First-principles data

r2SCAN+rVV10 gives the reaction Ga-O + H2 → Ga-H + H-O of one molecule with one Ga-O bond in InGaZnO4 (amorphous) (lowest value found among bonds of this type) (remark: this method missed its lab check on reaction energies; a learned potential made the glass; the search is unsure in glasses with a metal; reducing the cations instead may be far more favourable) a reaction energy (from the free gas and the empty glass, negative if favourable) of -0.17 eV. rev-vdW-DF2//r2SCAN+rVV10 gives the reaction HfCp(NMe2)3 → C11H22HfN3* + H* (by C-H scission; HfCp(NMe2)3 = (cyclopentadienyl)tris(dimethylamido)hafnium) at a full inhibitor layer of trimethylamine (bound by NMe3 → C3H8N* + ½ H2; 3.2 per nm²) on clean Ru(0001) surface (slab cell with a surface area of 1.57 nm²) (remark: not checked against measurements; the inhibitors move aside, over an unknown barrier) a reaction energy (from the separated reactants to the adsorbed products) of 0.38 eV. optB88-vdW//rev-vdW-DF2 gives the reaction CH3CH(CH3)NCCH2* → CH3C(CH3)NCCH2* + H* on Ni/Si-terminated NiSi(111) (remark: not checked against measurements) a reaction energy (each species adsorbed separately) of 0.12 eV. rev-vdW-DF2//r2SCAN+rVV10 gives the reaction Si-H* + MoO2Cl2 → Si-MoO2Cl* + HCl on H-passivated Si(110) with a single H bonded to every outermost Si atom (slab cell with a surface area of 1.25 nm²) (remark: not checked against measurements; the product isn't quite the equation's) a reaction energy (from the separated reactants to the separated products) of 0.77 eV. RPBE//rev-vdW-DF2 predicts that the reaction CNH* → NH* + C* on Al-terminated Al3Ti(110) (remark: not checked against measurements) has a reaction energy (each species adsorbed separately) of -0.69 eV. HSE06-D3(BJ)//r2SCAN+rVV10 gives the reaction Ru(tmm)(CO)3 → Ru(tmm)(CO)2* + CO (Ru(tmm)(CO)3 = tricarbonyl(trimethylenemethane)ruthenium) at a full inhibitor layer of hexafluoroacetylacetone (enol) (bound by Hhfac + NH2* → C5HO2F6* + NH3; 1.7 per nm²), less one molecule per cell, on a-Si3N4 with 4.3 NH2/nm² and 4.3 NH/nm² (slab cell with a surface area of 1.16 nm²) (remark: not checked against measurements; its edge-sharing tetrahedra may be unusually reactive; one patch of a glass that a learned potential made; the slab has a lower form) a reaction energy (from the separated reactants to the adsorbed products) of 0.36 eV and a reaction energy (from the separated reactants to the separated products) of 0.61 eV. r2SCAN+rVV10//rev-vdW-DF2 gives *CH3C(CH2)N → *CH3C(CH)N + *H over Mo(321) (remark: not checked against measurements) a reaction energy (each species adsorbed separately) of -0.62 eV. rev-vdW-DF2//r2SCAN+rVV10 gives the reaction [C4H10N]* + HfCl4 → Cl* + [C4H10N]HfCl3 at a full inhibitor layer of butylamine (bound by BuNH2 → C4H10N* + ½ H2; 6.1 per nm²), less one molecule per cell, on clean Cu(111) surface (slab cell with a surface area of 1.48 nm²) (remark: not checked against measurements) a reaction energy (from the separated reactants to the adsorbed products) of -0.88 eV and a reaction energy (from the separated reactants to the separated products) of -0.22 eV. optB88-vdW//rev-vdW-DF2 predicts that *WHCl4 → *WCl4 + *H over W(110) (remark: this method puts whole depositions too far uphill) has a reaction energy (each species adsorbed separately) of -0.27 eV. rev-vdW-DF2 predicts that the reaction Zn(iPr-amd)* → Zn* + iPr-amd* on Co(0001) (iPr-amd: N,N'-diisopropylacetamidinate) (remark: this method puts whole depositions too far uphill) has a reaction energy (each species adsorbed separately) of -0.22 eV. optB88-vdW//rev-vdW-DF2 predicts that *SiI2N(C(CH3)(NCH3))(CH3) → *Me-amd + *SiI2 on RuSi(110) (CsCl type, Ru/Si-term.) (Me-amd: N,N'-dimethylacetamidinate) (remark: not checked against measurements) has a reaction energy (each species adsorbed separately) of 0.48 eV. r2SCAN+rVV10//rev-vdW-DF2 predicts that the reaction Al(CH3)3I* + ScI2* → Al(CH3)2I* + Sc(CH3)I2* on Al/Sc-terminated Al3Sc(111) (remark: this method puts whole depositions too far uphill; an adsorbate has partly split) has a reaction energy (each species adsorbed separately) of -0.59 eV. r2SCAN+rVV10 gives the reaction SiCl4 → SiCl3* + Cl* (opening one of the surface's Si-O bonds) on dehydrated amorphous SiO2 with 1.4 free OH groups per nm² and strained, exposed Si atoms (slab cell with a surface area of 1.45 nm²) (remark: not checked against measurements; one patch of a glass that a learned potential made; the slab has a lower form) a reaction energy (from the separated reactants to the adsorbed products) of -1.40 eV. rev-vdW-DF2 predicts that CH2CHC_ad → CHCHC_ad + H_ad on PtSi (011) (Si-terminated, axes b < a < c) (remark: not checked against measurements) has a reaction energy (each species adsorbed separately) of 0.47 eV. HSE06-D3(BJ)//r2SCAN+rVV10 gives the reaction AcOH → OAc* + H* (by O-H scission; AcOH = acetic acid) on amorphous Al2O3 surface bearing 7.2 OH groups per nm² (slab cell with a surface area of 1.11 nm²) (remark: not checked against measurements; one patch of a glass that a learned potential made; the slab has a lower form) a reaction energy (from the separated reactants to the adsorbed products, with the surface annealed) of -1.40 eV. r2SCAN+rVV10//rev-vdW-DF2 gives the reaction Hacac* → acac* + H* on Al/Ir-terminated IrAl(110) (Hacac: acetylacetone (enol), acac: acetylacetonate) (remark: not checked against measurements) a reaction energy (each species adsorbed separately) of -0.62 eV. optB88-vdW//rev-vdW-DF2 gives the reaction SiFN(CH3)2* → SiN(CH3)2* + F* on Si-terminated MnP-type RhSi(011) (axes b < a < c) (remark: not checked against measurements) a reaction energy (each species adsorbed separately) of 0.36 eV. RPBE//rev-vdW-DF2 predicts that the reaction MoH2(Cp)* → MoH2* + (Cp)* on Si-terminated tetragonal MoSi2(112) (remark: this method puts whole depositions too far uphill; the surface itself rearranges) has a reaction energy (each species adsorbed separately) of 0.69 eV. rev-vdW-DF2 gives *CH2CHCHC → *CHCHCHC + *H over Rh(211) (remark: not checked against measurements) a reaction energy (each species adsorbed separately) of -0.03 eV. RPBE//rev-vdW-DF2 gives the reaction BH3* + F* → BH2* + HF* on Ir(211) (remark: not checked against measurements) a reaction energy (each species adsorbed separately) of -0.07 eV. HSE06-D3(BJ)//r2SCAN+rVV10 predicts that the etch step (*Ge)2GeBr2 → the surface without it + GeBr2(g) (GeBr2 leaving; once the site has reacted with 1 Br2) on dimerized Ge(100)-(2×1) with one terminal Ge-Br bond per dimer atom (1.28 nm² slab model) (remark: r2SCAN+rVV10 missed its lab check on desorption; includes the strain of a crowded layer) has a reaction energy (to the separated products) of 0.83 eV. r2SCAN+rVV10//rev-vdW-DF2 gives the elementary step CH3NCH2* → CH3NCH* + H* at the N/Ti-terminated (100) surface of TiN (remark: not checked against measurements) a reaction energy (each species adsorbed separately) of 0.48 eV. rev-vdW-DF2 predicts that the elementary step CoF2* → CoF* + F* at the Co/Si-terminated (100) surface of CoSi (remark: this method puts whole depositions too far uphill) has a reaction energy (each species adsorbed separately) of -0.51 eV. rev-vdW-DF2//r2SCAN+rVV10 predicts that the reaction Ru(EtCp)(NC4H4) → C11H12NRu* + H* (by C-H scission; Ru(EtCp)(NC4H4) = (ethylcyclopentadienyl)(pyrrolyl)ruthenium) on amorphous MoO3 with 4.1 OH/nm² (model of the native oxide on Mo) (slab cell with a surface area of 1.46 nm²) (remark: not checked against measurements; one patch of a glass that a learned potential made) has a reaction energy (from the separated reactants to the adsorbed products) of -0.59 eV. RPBE//r2SCAN+rVV10 predicts that the ligand transfer F* + Si(CH3)4 → CH3* + SiF(CH3)3, which hands CH3 to a top Mg atom (originally bonded to 5 F) on MgF2(110) (1.58 nm² cell) (remark: not checked against measurements; the ligand ends on another atom) has a reaction energy (from the separated reactants to the separated products) of 1.43 eV and a desorption energy of the gaseous product of -0.59 eV. rev-vdW-DF2 gives the reaction Si(CH3)(OCH(CH2N(CH3)2)(CH3))* → dmap* + SiCH3* on Ni(111) (dmap: 1-dimethylamino-2-propoxide) (remark: not checked against measurements) a reaction energy (each species adsorbed separately) of 0.11 eV. r2SCAN+rVV10//rev-vdW-DF2 predicts that the reaction AlH(iPr-amd)* → AlH* + iPr-amd* on Al-terminated θ-CuAl2(001) (iPr-amd: N,N'-diisopropylacetamidinate) (remark: this method puts whole depositions too far uphill) has a reaction energy (each species adsorbed separately) of -0.07 eV. r2SCAN+rVV10 gives the etch step H(g) → H (on its neighbour Si), with the surface's Ge-Si parted (the first reaction of H• near the Ge-Si dimer bond of (*Si)2(*SiCl)GeCl) on Si0.5Ge0.5(100)-(2×1) slab with every dimer atom bonded to a single Cl (initial first coordination shell of one Si: Cl at 2.04 Å and Ge at 2.38, 2.39, 2.46 Å, in-plane cell area 1.22 nm²) (remark: not checked against measurements; its electronic state is in doubt; one random arrangement of the alloy) a reaction energy (from the separated reactants to the product) of -1.14 eV. rev-vdW-DF2 predicts that the conversion of adsorbed MoO(NH3)Cl to adsorbed MoO(HCl)(NH2) on Mo/N-terminated β-Mo2N(001) (remark: this method puts whole depositions too far uphill) has a reaction energy (each species adsorbed separately) of 2.12 eV. optB88-vdW//r2SCAN+rVV10 predicts that the reaction OH* + Si(nBu)(OH)3 → C4H11O3Si* + H2O (Si(nBu)(OH)3 = butyltrihydroxysilane) on amorphous HfO2 surface bearing 6.7 OH groups per nm² (slab cell with a surface area of 1.19 nm²) (remark: not checked against measurements; one patch of a glass that a learned potential made) has a reaction energy (from the separated reactants to the adsorbed products) of -2.03 eV, a reaction energy (from the separated reactants to the separated products) of -1.02 eV and a desorption energy of the gaseous product of 1.00 eV. rev-vdW-DF2//r2SCAN+rVV10 gives the etch step F2(g) → 2 F (together on 1 Se) (F2 breaking its F-F bond) on monolayer WSe2 (1.51 nm² cell) (remark: not checked against measurements) a reaction energy (from the separated reactants to the product) of -1.98 eV. r2SCAN+rVV10 gives the etch step *AlH + *H → AlH2(g) (the Al is an adatom, and takes H from the terrace) on Al(111) + 8.2 H nm⁻² (terrace) (A = 1.10 nm² per surface cell) (remark: not checked against measurements) a reaction energy (to the adsorbed products, before desorption) of -0.35 eV and a reaction energy (to the adsorbed product in its lowest form found) of -0.53 eV.